DFT results

Compound, Space group, Method, Result
Ba2Ag5Ga3, P-4m2, r²SCAN, Im ε_inter at ħω = 0.5 eV 49; Im ε_inter at ħω = 0.75 eV 51; Im ε_inter at ħω = 1 eV 40; Im ε_inter at ħω = 1.25 eV 29; Im ε_inter at ħω = 1.5 eV 28; Im ε_inter at ħω = 2 eV 15
AgBiO(AsO4), C2/c, r²SCAN, Im ε_inter at ħω = 3 eV 1.1; Im ε_inter at ħω = 5 eV 2.3